Simulation summary

Ru(0001), with a full layer of H in fcc hollows, C atom (in C8H21HfO4; bonded to 3 H and C; C-C 1.51 Å) of reacted Hf(OEt)4 (turned into C8H21HfO4 (with H from the slab, on Ru)), coverage 0.63 per nm²
functional: RPBE ΔSCF on r2SCAN+rVV10 geometries
remark: its lab check passed, but had no case like this; other products may be lower; the hole is probably overscreened in this small cell
core-level C 1s binding energy (from the Fermi level, calibrated to one measured line): 285.48 eV

β-Si3N4(0001) slab terminated by 6.0 NH2 and 6.0 NH per square nanometer of surface, C atom (in C8H21N3Ta; bonded to 2 H, N and C; one of 2 alike) of the adsorbed product of the step N-Ta(NtBu)(NEt2)2* + NH3 → N-Ta(NtBu)(NH2)(NEt2)* + HNEt2 (earlier: Ta(NtBu)(NEt2)3 binds at N-H and loses NEt2 as HNEt2), at a coverage of 0.67/nm²
functional: r2SCAN ΔSCF on r2SCAN+rVV10 geometries
remark: its lab check passed, but had no case like this; the product may have lower forms
core-level C 1s binding energy (from the vacuum level of the adsorbate-free surface, calibrated to one measured line): 290.10 eV

amorphous Al2O3 with 7.2 F per nm², C atom (bonded to 2 F and C; C-F 1.30 Å, C-C 1.33 Å) of intact adsorbed hexafluorobutadiene, coverage 0.90 per nm²
functional: PBEsol ΔSCF on r2SCAN+rVV10 geometries
remark: its lab check passed, but had no case like this; one small patch, and a learned potential made the glass; the surface is metastable, as it has a lower form
core-level C 1s binding energy (from the vacuum level of the adsorbate-free surface, calibrated to one measured line): 296.65 eV

bare Si0.5Ge0.5(100), with buckled dimers (p(2×2)), C atom (bonded to H and 2 C; C-C 1.38 to 1.43 Å) of intact adsorbed Ru(EtCp)2, coverage 0.82 per nm²
functional: PBEsol ΔSCF on r2SCAN+rVV10 geometries
remark: its lab check passed, but had no case like this; one random arrangement of the alloy; partly dissociated, with a bond stretched by over 18%; less sure, as electrons probably drifted into a level that the hole pulls down
core-level C 1s binding energy (from the vacuum level of the adsorbate-free surface, calibrated to one measured line): 289.06 eV

hydroxylated anatase TiO2(001), with 4.7 terminal OH per nm², C atom (in C3H8O2Ti; bonded to 3 H and C; one of 2 alike) of the adsorbed product of the step (O)2Ti(OiPr)2* + H2O → (O)2Ti(OH)(OiPr)* + iPrOH (earlier: Ti(OiPr)4 binds at O-H and loses OiPr as iPrOH, then the grafted group loses OiPr as iPrOH to another O-H), coverage 0.78 per nm²
functional: r2SCAN ΔSCF on r2SCAN+rVV10 geometries
remark: its lab check passed, but had no case like this; the real surface's full reconstruction is left out; the product may have lower forms
core-level C 1s binding energy (from the vacuum level of the adsorbate-free surface, calibrated to one measured line): 289.80 eV

α-cristobalite SiO2(101) with OSiMe3 and OH coverages of 2.4 and 2.4 nm⁻², C atom (in a molecule with no bond to the surface; bonded to 2 H and 2 C) of intact adsorbed Si(nPr)(OMe)3, at a coverage of 0.61/nm²
functional: r2SCAN ΔSCF on r2SCAN+rVV10 geometries
remark: its lab check passed, but had no case like this; one of several forms of this termination
core-level C 1s binding energy (from the vacuum level of the adsorbate-free surface, calibrated to one measured line): 290.22 eV

adsorbate-free W(110), C atom (bonded to 2 H, C and S) of intact adsorbed BuSH, at a coverage of 0.88/nm²
functional: PBEsol ΔSCF on r2SCAN+rVV10 geometries
remark: its lab check passed, but had no case like this; at best metastable, as a reacted form is lower
core-level C 1s binding energy (from the Fermi level, calibrated to one measured line): 285.02 eV

clean monoclinic ZrO2(-111) surface, C atom (bonded to 3 H and In; C-In 2.16 Å) of intact adsorbed InMe3, at a coverage of 0.75/nm²
functional: r2SCAN ΔSCF on r2SCAN+rVV10 geometries
remark: its lab check passed, but had no case like this
core-level C 1s binding energy (from the vacuum level of the adsorbate-free surface, calibrated to one measured line): 288.33 eV